Simulation summary

At the DFT (r2SCAN) level, TiCo2In (Fm-3m) (remark: doubtful) shows a formation energy of -0.3 eV/atom.
At the vdW-DF-cx level, CaB2SiO6 (R-3) shows a theoretical band gap of 5.9 eV.